DFT results

H2* → 2 H* on the (100) facet of RuAl, Al-terminated and precovered with 5.6 Cl per nm², surface cell area 1.07 nm²
functional: r²SCAN+rVV10//rev-vdW-DF2
remark: not checked against measurements; the search may have missed a lower arrangement of the layer
reaction energy with each species adsorbed separately: -0.72 eV

bond scission of adsorbed CHC(C)OH that gives CHC(C)O* and H* on iridium (100)
functional: RPBE//rev-vdW-DF2
remark: not checked against measurements
reaction energy with each species adsorbed separately: -0.14 eV